Computed values

Q: What does r²SCAN+rVV10 give for the ligand transfer F* + Hacac → acac* + HF, which hands acac to a top Y atom (originally bonded to 8 F) on YF3(010) (1.66 nm² cell)?
A: The O-Y distance at the transition state (a bond that the reaction forms) is 2.41 Å, the H-F distance at the transition state (a bond that the reaction forms) is 1.33 Å, the H-O distance at the transition state (a bond that the reaction breaks) is 1.06 Å, the F-Y distance at the transition state (a bond that the reaction breaks, shorter of two) is 2.73 Å, the F-Y distance at the transition state (a bond that the reaction breaks, longer of two) is 3.25 Å and the lower bound on the transition state's imaginary frequency is 51 cm-1.